crystal & symmetry & case & theory & remark & result \\
\hline
zinc-blende GaAs & F-43m & S on As's site next to interstitial H, in its lowest form at each charge & hybrid DFT (HSE06) & - & hydrostatic strain-induced shift in formation energy for charge state q = 0 at ΔV/V = -1.5% 19 meV; hydrostatic strain-induced shift in formation energy for charge state q = 0 at ΔV/V = +1.5% -22 meV; change in defect formation energy at -2% biaxial strain in the (001) plane, most favorable orientation, charge state 0 25 meV; change in defect formation energy at +2% biaxial strain in the (001) plane, most favorable orientation, charge state 0 -36 meV; formation energy at -1% strain under [110] uniaxial stress relative to the unstrained crystal, charge state 0, energetically most favourable orientation -5 meV; formation energy at +1% strain under [110] uniaxial stress relative to the unstrained crystal, charge state 0, energetically most favourable orientation -22 meV \\
AlAs & - & Zn_Al, ground-state configuration in each charge state & hybrid DFT (HSE06) & not checked against measurements & formation energy relative to the unstrained crystal at -1.5% hydrostatic volume strain, charge -1, Fermi energy at the valence band edge 6 meV; formation energy relative to the unstrained crystal at +1.5% hydrostatic volume strain, charge -1, Fermi energy at the valence band edge -8 meV; change in defect formation energy at -2% biaxial strain in the (001) plane, most favorable orientation, charge state -1, Fermi level at the VBM -70 meV; change in defect formation energy at +2% biaxial strain in the (001) plane, most favorable orientation, charge state -1, Fermi level at the VBM -140 meV; formation enthalpy change of the defect in charge state -1 with uniaxial loading along [110] to -1% strain, preferred orientation, Fermi energy at the valence-band edge -60 meV; formation enthalpy change of the defect in charge state -1 with uniaxial loading along [110] to +1% strain, preferred orientation, Fermi energy at the valence-band edge -34 meV \\